Rb2CdGeSe4 [I-42m, No. 121] | r2SCAN+D3(BJ) | cell volume per atom 29 A^3/atom
Ba2C3 [Pnnm, No. 58] | DD-RSH-CAM+SOC | calculated electronic band gap 1.5 eV
HfGeO4 [I4_1/a, No. 88] | PBEsol | VRH shear modulus G 99.53 GPa | Hill Young's modulus EH 261.8 GPa | stiffness matrix element C11 434.9 GPa | stiffness matrix element C12 179.1 GPa | stiffness matrix element C13 141.9 GPa | stiffness matrix element C33 348.9 GPa
CaSn2S3 [I4/mmm] | AM05 | enthalpy of formation -1.0 eV/atom
FeNbF6 [Fm-3m, No. 225], +1% biaxial strain in (001), no Poisson relaxation | r2SCAN (remark: doubtful: the cells may be in different spin or electronic states, so their differences needn't come from the stated change) | mean density of states in a window of roughly ±0.2 eV centred on EF 0.587 states/eV per atom | maximum local spin moment 3.570 μ_B | strain-induced change in total energy -9.321 meV/atom | mean in-plane stress σ∥ (positive = tensile) 0.391 GPa
Sc4S3 [R-3m, No. 166] | r2SCAN+rVV10 | cell volume per atom 19 A^3/atom
ScPd2Ag [P4/mmm, No. 123] | LDA | cell volume per atom 15 A^3/atom
Ge3C [R3m, No. 160], ε_[11-20] = -2.25%, uniaxial | HISS | mean density of states in a window of roughly ±0.2 eV centred on EF 0.057 states/eV per atom